First-principles data

[B2GP-PLYP-D3(BJ)//ωB97X-D3(BJ)] gas-phase dissociation Zr(OtBu)2 → Zr(OtBu) + OtBu (remark: not checked against measurements; spin-contaminated): bond dissociation energy (BDE) at 0 K = 5.14 eV
[B2GP-PLYP-D3(BJ)//ωB97X-D3(BJ)] Br atom loss from gaseous SnHBr2 to form SnHBr (remark: not checked against measurements): bond dissociation energy (BDE) at 0 K = 1.90 eV